bare Ni(111) substrate, ordered monolayer of the sulfonic acid C8H18O3S (R-SO3H → RSO3* + ½ H2, R = octyl), packing density 3.85 molecules/nm², 1 per supercell; rev-vdW-DF2 (remark: this kind of calculation missed its lab check; such tilts were far too large); chain tilt θ_t away from the perpendicular to the surface: 50 degrees
unmodified ZrO2(-111) in the monoclinic phase, ordered monolayer of the sulfonic acid C4H10O3S (R-SO3H → RSO3* + H*, R = butyl, H* on a surface anion), packing density 2.25 molecules/nm², 1 per supercell; rev-vdW-DF2 (remark: this kind of calculation missed its lab check; such tilts were far too large); chain tilt θ_t away from the perpendicular to the surface: 94 degrees
bare (10-10)-oriented AlN surface, ordered monolayer of the phosphonic acid C11H25O3P (R-PO(OH)2 → RPO3H* + H*, R = undecyl, H* on a surface anion), packing density 3.24 molecules/nm², 1 per supercell; rev-vdW-DF2 (remark: this kind of calculation missed its lab check; such tilts were far too large; protons moved, so the layer isn't quite the equation's product); chain tilt θ_t away from the perpendicular to the surface: 55 degrees
bare Cu(100) substrate, ordered monolayer of the phosphonic acid C6H2F5O3P (R-PO(OH)2 → RPO3H* + ½ H2, R = pentafluorophenyl), packing density 2.63 molecules/nm², 1 per supercell; rev-vdW-DF2 (remark: this kind of calculation missed its lab check; such tilts were far too large); chain tilt θ_t away from the perpendicular to the surface: 16 degrees